{"formula": "orthorhombic ordered BaSe0.75Te0.25", "sg": "Pmmm, orthorhombic", "xc": "LDA", "formation energy per atom [eV per atom]": -2.13}
{"formula": "trigonal Ga1 In1 Ni4 Zr2", "sg": "P-3m1, trigonal", "xc": "r2SCAN", "formation energy per atom [eV per atom]": -0.50}
{"formula": "tetragonal Hf1 Ni8", "sg": "I4/mmm, tetragonal", "xc": "MS1", "remark": "doubtful: it includes the strain energy of another functional's geometry", "formation energy per atom [eV per atom]": -0.17}
{"formula": "trigonal Cu2 La1 Si2 Y1", "sg": "P-3m1, trigonal", "xc": "PET-OMat-S (machine-learned potential)", "formation energy per atom [eV per atom]": -0.66}
{"formula": "La2YScO6", "sg": "P21/c", "xc": "OFR2", "remark": "doubtful: it includes the strain energy of another functional's geometry", "formation energy per atom [eV per atom]": -3.64}
{"formula": "tetragonal Cu1 Ir1 Ti4", "sg": "P4/mmm, tetragonal", "xc": "SevenNet-l3i5 (machine-learned potential)", "formation energy per atom [eV per atom]": -0.43}
{"formula": "tetragonal Br4 Cl8 Cs1 Rb3 Te2", "sg": "P-4m2, tetragonal", "xc": "HSE06", "formation energy per atom [eV per atom]": -1.28}
{"formula": "tetragonal Ir2 Mg1 O6", "sg": "P42/mnm, tetragonal", "xc": "MACE-MPA-0 (machine-learned potential)", "formation energy per atom [eV per atom]": -1.33}